First-principles data

We ran r2SCAN+D3(BJ) on As4SO7 (No. 2) (at 4.5 GPa) and found that its V/N is 14 A^3/atom. We ran r2SCAN on Sc3BiTe5Se (No. 11) and found that its V/N is 30 A^3/atom. When Na2Ba2UO2S4 (P-1) (+3% biaxial strain in the (001) plane) is calculated with r2SCAN (remark: without LO-TO splitting), the top zone-centre optical mode is 668 1/cm. We ran PBEsol on ThSi2-type YSi2 (No. 141) (-0.5% biaxial strain in the (110) plane) and found that its computed electronic band gap is 0.0 eV. As measured, unstrained YSi2 (phase not stated) has a band gap of 0 eV (metallic, no gap). We ran r2SCAN on V2Mn3Au (No. 194) and found that its C33 is 360.8 GPa, its C44 is 75.48 GPa, its ν (Hill average) is 0.334, its polycrystalline longitudinal sound velocity is 5.992 km/s, its polycrystalline transverse sound velocity is 2.994 km/s and its Debye characteristic temperature from elastic data is 428.0 K. We ran BLYP on La2FeCoO6 (R-3) and found that its largest atomic spin magnetic moment is 3.546 μ_B. We ran PBEsol+DMFT on PdAgBr6 (No. 12) and found that its largest lasting magnetic moment of any d shell in the paramagnetic regime is 0.030 μ_B, its instantaneous d-shell moment (maximum over sites) is 0.991 μ_B and its quasiparticle mass enhancement is 1.003. We ran PET-OMat-S (machine-learned potential) on MgAu2In (Fm-3m) and found that its V/N is 19 A^3/atom.